the study of adsorption in HSE06 (starting from r2SCAN's structures) predicts that the (100) surface plane of bunsenite (NiO) has an oxygen adsorption energy calculated with the HSE06 hybrid functional of 3.85 eV, a HSE06 adsorption energy of OH of 1.94 eV and a HSE06 adsorption energy difference E_ads(O) − E_ads(OH) of 1.91 eV.
band alignment in G0W0 (on r2SCAN's bands) gives the zeta-Nb₂O₅ (111) surface an ionization energy (G0W0) of 8.34 eV and a one-shot GW electron affinity at the most stable facet of 4.26 eV. When Nb2O5 (phase not stated) is measured, the ionisation energy is 7.79 eV and the electron affinity is 4.25 eV (from conduction band minimum versus vacuum).
r2SCAN gives Mo₄Re₃Si₂₂W₄ [C2/m] an average volume per atom of 13.3 Å³/atom.
r2SCAN predicts that the (015) surface of WNiPt [Imm2] (no spin) has a surface energy γ of 2.87 J/m².